Relaxed structures from a DFT study of Ta substituting for Al at the Σ5 (310)[001] symmetric tilt grain boundary in CsCl-type RhAl

They can include metastable forms and reference structures, such as a clean host or a free molecule. Learned potentials proposed many of the starting structures, and made any amorphous part.

A slab (Al77Rh78Ta), relaxed in r2SCAN with the first 24 atoms held:
156
Lattice="8.9356 0 0 0 9.419 0 0 0 38.47" pbc="T T F"
Al 1.491 3.22 15.878
Al 4.47 3.22 15.878
Al 7.448 3.22 15.878
Rh 0.002 1.298 16.538
Rh 2.98 1.298 16.538
Rh 5.959 1.298 16.538
Al 1.491 6.065 16.52
Al 4.47 6.065 16.52
Al 7.448 6.065 16.52
Rh 0.002 4.334 17.822
Rh 2.98 4.334 17.822
Rh 5.959 4.334 17.822
Al 1.491 8.882 17.813
Al 4.47 8.882 17.813
Al 7.448 8.882 17.813
Rh 0.002 1.294 19.109
Rh 2.98 1.294 19.109
Rh 5.959 1.294 19.109
Al 1.491 6.041 19.126
Al 4.47 6.041 19.126
Al 7.448 6.041 19.126
Al 1.491 3.213 19.758
Al 4.47 3.213 19.758
Al 7.448 3.213 19.758
Al 1.492 3.185 6.507
Al 4.47 3.185 6.507
Al 7.449 3.185 6.507
Rh 0.002 1.375 7.342
Rh 2.98 1.375 7.342
Rh 5.959 1.375 7.342
Al 1.491 8.89 8.114
Al 4.469 8.89 8.114
Al 7.448 8.89 8.114
Rh 0.002 4.238 8.199
Rh 2.981 4.238 8.199
Rh 5.96 4.238 8.199
Al 1.491 2.374 9.122
Al 4.47 2.374 9.122
Al 7.448 2.374 9.122
Rh 0.001 7.111 9.134
Rh 2.979 7.111 9.134
Rh 5.958 7.111 9.134
Al 1.491 5.228 9.982
Al 4.469 5.228 9.982
Al 7.448 5.228 9.982
Rh 0.001 0.484 10.089
Rh 2.98 0.484 10.089
Rh 5.958 0.484 10.089
Al 1.491 7.982 10.946
Al 4.469 7.982 10.946
Al 7.448 7.982 10.946
Rh 0.002 3.311 11.01
Rh 2.981 3.311 11.01
Rh 5.959 3.311 11.01
Al 1.491 1.413 11.94
Al 4.469 1.413 11.94
Al 7.448 1.413 11.94
Rh 0.002 6.097 11.978
Rh 2.98 6.097 11.978
Rh 5.959 6.096 11.978
Al 1.491 4.204 12.873
Al 4.469 4.204 12.873
Al 7.448 4.204 12.873
Rh 0.001 8.922 12.862
Rh 2.98 8.922 12.862
Rh 5.958 8.922 12.862
Rh 0.001 2.344 13.82
Rh 2.98 2.344 13.82
Rh 5.958 2.344 13.82
Al 1.491 7.048 13.834
Al 4.469 7.048 13.834
Al 7.448 7.048 13.834
Al 1.491 0.436 14.751
Al 4.469 0.437 14.751
Al 7.448 0.437 14.751
Rh 0.002 5.091 14.783
Rh 2.98 5.091 14.783
Rh 5.959 5.09 14.783
Rh 0.002 7.951 15.737
Rh 2.981 7.951 15.737
Rh 5.959 7.951 15.736
Rh 0.001 7.935 19.904
Rh 2.979 7.935 19.904
Rh 5.958 7.935 19.904
Al 1.491 0.421 20.874
Al 4.469 0.421 20.874
Al 7.448 0.421 20.874
Rh 0.001 5.079 20.886
Rh 2.98 5.079 20.886
Rh 5.958 5.08 20.887
Rh 0.001 2.323 21.838
Rh 2.98 2.323 21.838
Rh 5.958 2.324 21.837
Al 1.491 7.029 21.796
Al 4.469 7.029 21.796
Al 7.448 7.029 21.796
Al 1.491 4.177 22.77
Al 4.468 4.177 22.77
Al 7.449 4.177 22.77
Rh 0.002 8.909 22.784
Rh 2.98 8.91 22.784
Rh 5.959 8.911 22.783
Al 1.491 1.391 23.69
Al 4.469 1.391 23.689
Al 7.448 1.391 23.689
Rh 0.003 6.087 23.702
Rh 2.979 6.087 23.702
Rh 5.959 6.086 23.7
Rh 0.002 3.264 24.659
Rh 2.98 3.265 24.659
Rh 5.959 3.264 24.658
Al 1.491 7.977 24.654
Al 4.469 7.976 24.652
Al 7.449 7.976 24.652
Rh -0.001 0.461 25.6
Rh 2.982 0.461 25.6
Rh 5.959 0.459 25.597
Al 1.491 5.156 25.602
Al 4.468 5.155 25.598
Al 7.45 5.155 25.598
Rh 5.959 7.048 26.524
Rh 0.001 7.052 26.536
Rh 2.981 7.051 26.536
Al 1.491 2.331 26.57
Al 4.473 2.334 26.562
Al 7.444 2.334 26.561
Rh 5.959 4.199 27.45
Rh 0.003 4.2 27.453
Rh 2.979 4.201 27.453
Al 1.491 8.971 27.479
Al 4.472 8.972 27.486
Al 7.446 8.972 27.485
Al 1.491 6.106 28.428
Al 4.477 6.086 28.412
Al 7.441 6.086 28.412
Rh 2.985 1.448 28.508
Rh 8.934 1.448 28.507
Rh 5.96 1.453 28.508
Rh 0.007 8.042 29.318
Rh 2.975 8.042 29.318
Rh 5.959 8.013 29.278
Al 1.491 3.347 29.49
Al 4.454 3.327 29.488
Al 7.463 3.327 29.488
Rh 0 5.239 30.206
Rh 2.981 5.239 30.206
Rh 5.958 5.192 30.191
Al 4.511 0.449 30.373
Al 7.407 0.449 30.373
Ta 1.491 0.397 30.49
Al 4.503 6.93 31.221
Al 7.415 6.93 31.222
Al 1.491 6.928 31.328
Rh 5.959 8.758 32.01
Rh 3.043 8.777 32.075
Rh 8.874 8.778 32.075

A slab (Al77Rh78Ta), relaxed in r2SCAN with the first 24 atoms held:
156
Lattice="8.9356 0 0 0 9.419 0 0 0 38.47" pbc="T T F"
Al 1.491 3.22 15.878
Al 4.47 3.22 15.878
Al 7.448 3.22 15.878
Rh 0.002 1.298 16.538
Rh 2.98 1.298 16.538
Rh 5.959 1.298 16.538
Al 1.491 6.065 16.52
Al 4.47 6.065 16.52
Al 7.448 6.065 16.52
Rh 0.002 4.334 17.822
Rh 2.98 4.334 17.822
Rh 5.959 4.334 17.822
Al 1.491 8.882 17.813
Al 4.47 8.882 17.813
Al 7.448 8.882 17.813
Rh 0.002 1.294 19.109
Rh 2.98 1.294 19.109
Rh 5.959 1.294 19.109
Al 1.491 6.041 19.126
Al 4.47 6.041 19.126
Al 7.448 6.041 19.126
Al 1.491 3.213 19.758
Al 4.47 3.213 19.758
Al 7.448 3.213 19.758
Al 1.492 3.236 6.506
Al 4.492 3.242 6.482
Al 7.427 3.241 6.481
Rh 3.001 1.408 7.315
Rh 5.959 1.405 7.319
Rh 8.918 1.408 7.315
Al 4.501 8.866 8.013
Al 7.417 8.867 8.013
Ta 1.491 8.897 8.098
Rh 2.991 4.263 8.197
Rh 5.96 4.256 8.197
Rh 8.928 4.263 8.197
Al 1.491 2.41 9.105
Al 4.488 2.393 9.113
Al 7.431 2.393 9.112
Rh 2.991 7.103 9.111
Rh 5.958 7.112 9.128
Rh 8.926 7.103 9.111
Rh 0.001 0.475 10.043
Rh 2.981 0.475 10.043
Al 1.491 5.219 9.991
Al 4.489 5.213 10
Al 7.429 5.214 10
Rh 5.959 0.49 10.072
Al 4.486 7.984 10.943
Al 7.431 7.983 10.943
Rh 2.984 3.3 11.007
Rh 5.959 3.308 11.02
Rh 8.935 3.299 11.007
Al 1.491 7.965 10.958
Al 1.491 1.408 11.928
Al 4.484 1.415 11.95
Al 7.433 1.415 11.95
Rh 2.983 6.092 11.969
Rh 5.959 6.095 11.982
Rh 8.934 6.092 11.968
Rh -0.001 8.925 12.842
Rh 2.983 8.925 12.843
Al 1.491 4.199 12.873
Al 4.468 4.202 12.88
Al 7.45 4.202 12.88
Rh 5.959 8.924 12.86
Rh 0.002 2.339 13.814
Rh 2.979 2.338 13.814
Rh 5.958 2.344 13.828
Al 1.491 7.046 13.832
Al 4.468 7.047 13.836
Al 7.449 7.047 13.836
Al 1.491 0.436 14.749
Al 4.468 0.434 14.754
Al 7.449 0.434 14.754
Rh 0.003 5.09 14.781
Rh 2.979 5.089 14.781
Rh 5.959 5.091 14.783
Rh 0.004 7.951 15.729
Rh 2.978 7.951 15.729
Rh 5.959 7.95 15.734
Rh 0.001 7.934 19.902
Rh 2.98 7.934 19.902
Rh 5.958 7.934 19.904
Al 1.491 0.421 20.873
Al 4.47 0.422 20.873
Al 7.448 0.421 20.873
Rh 0.002 5.08 20.887
Rh 2.98 5.079 20.886
Rh 5.959 5.079 20.886
Rh 0.002 2.322 21.837
Rh 2.98 2.323 21.837
Rh 5.959 2.322 21.837
Al 1.491 7.028 21.794
Al 4.47 7.028 21.795
Al 7.448 7.028 21.795
Al 1.491 4.175 22.772
Al 4.47 4.175 22.771
Al 7.448 4.175 22.772
Rh 0.002 8.909 22.78
Rh 2.981 8.909 22.779
Rh 5.959 8.91 22.781
Al 1.491 1.391 23.689
Al 4.47 1.391 23.69
Al 7.448 1.391 23.69
Rh 0.002 6.085 23.697
Rh 2.981 6.085 23.697
Rh 5.959 6.085 23.698
Al 1.492 7.977 24.648
Al 4.47 7.977 24.648
Al 7.448 7.977 24.648
Rh 0.002 3.262 24.661
Rh 2.981 3.262 24.661
Rh 5.96 3.262 24.661
Rh 0.002 0.459 25.594
Rh 2.981 0.459 25.594
Rh 5.959 0.46 25.595
Al 1.491 5.153 25.597
Al 4.47 5.153 25.597
Al 7.449 5.153 25.597
Rh 0.002 7.049 26.517
Rh 2.981 7.049 26.517
Rh 5.959 7.049 26.518
Al 1.491 2.33 26.575
Al 4.47 2.33 26.575
Al 7.449 2.33 26.575
Rh 0.002 4.204 27.45
Rh 2.981 4.204 27.45
Rh 5.959 4.204 27.45
Al 1.491 8.97 27.48
Al 4.47 8.97 27.48
Al 7.448 8.97 27.48
Al 1.491 6.105 28.41
Al 4.47 6.105 28.41
Al 7.448 6.105 28.41
Rh 0.003 1.448 28.511
Rh 2.981 1.448 28.511
Rh 5.96 1.449 28.511
Rh 0.002 8.019 29.273
Rh 2.981 8.019 29.273
Rh 5.959 8.019 29.273
Al 1.491 3.329 29.482
Al 4.47 3.329 29.482
Al 7.448 3.329 29.482
Rh 0.002 5.222 30.191
Rh 2.98 5.222 30.191
Rh 5.959 5.222 30.191
Al 1.492 0.412 30.343
Al 4.47 0.412 30.343
Al 7.449 0.412 30.343
Al 1.491 6.962 31.216
Al 4.47 6.962 31.216
Al 7.448 6.962 31.216
Rh 0.002 8.767 31.98
Rh 2.981 8.767 31.981
Rh 5.959 8.767 31.981
